First-principles data

Ga5Al7 (space group C2/m) was studied in r²SCAN, where its elastic tensor component C44 equals 14.0 GPa, its elastic tensor component C55 equals 10.6 GPa, its elastic tensor component C66 equals 22.9 GPa, its elastic tensor component C15 equals -1.9 GPa, its elastic tensor component C25 equals -0.8 GPa and its elastic tensor component C35 equals -4.2 GPa.

Within r²SCAN, Li3DySb2 (space group P-3m1) is found to have an elastic tensor component C11 of 105 GPa, an elastic tensor component C12 of 19.6 GPa, an elastic tensor component C13 of 20.5 GPa, an elastic tensor component C33 of 94.3 GPa, an elastic tensor component C44 of 38.1 GPa and an elastic tensor component C14 of -16.5 GPa.

BaBiCoO4 (space group P-1) was studied in r²SCAN+U, where its elastic tensor component C11 equals 114 GPa, its elastic tensor component C12 equals 26.0 GPa, its elastic tensor component C13 equals 15.0 GPa, its elastic tensor component C22 equals 75.3 GPa, its elastic tensor component C23 equals 18.7 GPa and its elastic tensor component C33 equals 30.2 GPa.

La3NiIr2Zn3 (space group P-62m) was studied in r²SCAN, where its elastic tensor component C11 equals 81.4 GPa, its elastic tensor component C12 equals 79.2 GPa, its elastic tensor component C13 equals 80.5 GPa, its elastic tensor component C33 equals 144 GPa and its elastic tensor component C44 equals 42.9 GPa.

Within r²SCAN, Ag2BeSiSe4 (space group I-4) is found to have an elastic tensor component C16 of 0.3 GPa.

Within r²SCAN, MgPd2Cu2 (space group C2/m) is found to have an elastic tensor component C44 of 68.8 GPa, an elastic tensor component C55 of 39.8 GPa, an elastic tensor component C66 of 55.3 GPa, an elastic tensor component C15 of 34.8 GPa, an elastic tensor component C25 of 2.4 GPa and an elastic tensor component C35 of -25.8 GPa.

Within r²SCAN, Ba3Sr2Ga2 (space group C2/m) is found to have an elastic tensor component C11 of 23.4 GPa, an elastic tensor component C12 of 12.9 GPa, an elastic tensor component C13 of 9.1 GPa, an elastic tensor component C22 of 26.5 GPa, an elastic tensor component C23 of 8.2 GPa and an elastic tensor component C33 of 24.9 GPa.

CuTi3V2(PO4)6 (space group P1) was studied in r²SCAN+U, where its elastic tensor component C44 equals 55.0 GPa, its elastic tensor component C55 equals 58.9 GPa, its elastic tensor component C66 equals 60.1 GPa, its elastic tensor component C14 equals 1.2 GPa, its elastic tensor component C15 equals -15.4 GPa and its elastic tensor component C16 equals -7.5 GPa.

Within r²SCAN, La2RuIr3P4 (space group P-4m2) is found to have an elastic tensor component C11 of 301 GPa, an elastic tensor component C12 of 133 GPa, an elastic tensor component C13 of 117 GPa, an elastic tensor component C33 of 284 GPa, an elastic tensor component C44 of 97.7 GPa and an elastic tensor component C66 of 99.7 GPa.

Within r²SCAN+rVV10, TlBaPS4 (space group P21/m) is found to have an elastic tensor component C11 of 41.1 GPa, an elastic tensor component C12 of 10.0 GPa, an elastic tensor component C13 of 13.1 GPa, an elastic tensor component C22 of 61.6 GPa, an elastic tensor component C23 of 12.9 GPa and an elastic tensor component C33 of 30.7 GPa.

Within r²SCAN+U, Cr3Ti4(PO4)6 (space group P-1) is found to have an elastic tensor component C24 of 11.8 GPa, an elastic tensor component C25 of -0.1 GPa, an elastic tensor component C26 of -2.3 GPa, an elastic tensor component C34 of -5.8 GPa, an elastic tensor component C35 of -2.4 GPa and an elastic tensor component C36 of 4.6 GPa.

Within r²SCAN, ScTi2InN (space group P4/mmm) is found to have an elastic tensor component C11 of 239 GPa, an elastic tensor component C12 of 132 GPa, an elastic tensor component C13 of 59.3 GPa, an elastic tensor component C33 of 248 GPa, an elastic tensor component C44 of 71.2 GPa and an elastic tensor component C66 of 91.4 GPa.

Within r²SCAN+rVV10, IrIn4S2 (space group C2/m) is found to have an elastic tensor component C44 of 21.5 GPa, an elastic tensor component C55 of 37.6 GPa, an elastic tensor component C66 of 14.7 GPa, an elastic tensor component C15 of -3.9 GPa, an elastic tensor component C25 of -14.8 GPa and an elastic tensor component C35 of 0.6 GPa.

ScRh2 (space group Fd-3m) was studied in r²SCAN, where its elastic tensor component C11 equals 266 GPa, its elastic tensor component C12 equals 150 GPa and its elastic tensor component C44 equals 101 GPa.

K2ZnF4 (space group I4/mmm) was studied in r²SCAN, where its elastic tensor component C11 equals 95.1 GPa, its elastic tensor component C12 equals 27.2 GPa, its elastic tensor component C13 equals 34.3 GPa, its elastic tensor component C33 equals 95.0 GPa, its elastic tensor component C44 equals 17.3 GPa and its elastic tensor component C66 equals 25.3 GPa.

Sr3ZnAl3 (space group C2/m) was studied in r²SCAN, where its elastic tensor component C44 equals 34.6 GPa, its elastic tensor component C55 equals 25.6 GPa, its elastic tensor component C66 equals 13.8 GPa, its elastic tensor component C15 equals 1.1 GPa, its elastic tensor component C25 equals 2.5 GPa and its elastic tensor component C35 equals -3.2 GPa.